Computed values

cubic Bi<sub>12</sub>TiO<sub>20</sub> in I23 by BEEF-vdW → formation energy per atom -1.4 eV per atom